DFT results

Formula; Symmetry; Functional; Cohesive energy by diffusion Monte Carlo [eV per atom]; expt.
beta-YPS; -; diffusion Monte Carlo on cohesion (with LDA's fixed nodes); 6.99; -
ScYSi2O7; C2; diffusion Monte Carlo on cohesion (with LDA's fixed nodes); 6.875; -
Mg4TeSe3; R3m; diffusion Monte Carlo on cohesion (with LDA's fixed nodes); 3.46; -
AlScMgO4; R3m; diffusion Monte Carlo on cohesion (with LDA's fixed nodes); 6.29; -
calcite-type scandium orthoborate; R-3c; diffusion Monte Carlo on cohesion (with LDA's fixed nodes); 6.96; -
rutile germanium(IV) oxide; -; diffusion Monte Carlo on cohesion (with LDA's fixed nodes); 5.06; cohesive energy = 340.9 kcal/mol (rutile)
beta-NaFeO2-type magnesium silicon nitride; -; diffusion Monte Carlo on cohesion (with LDA's fixed nodes); 5.35; -
Na2BeF4; P21/c; diffusion Monte Carlo on cohesion (with LDA's fixed nodes); 4.579; -